DFT results

Crystal	Symmetry	Method	Specific surface energy [J m⁻²]
HgGaAlGeAs4(121) slab	I-4	r²SCAN	0.66